DFT results

CdZn2S2Se (space group P3m1); PBEsol+D3(BJ); conduction-band effective mass 0.13 m0
InGaAlP3 (space group P3m1); revTPSS; conduction-band effective mass 0.12 m0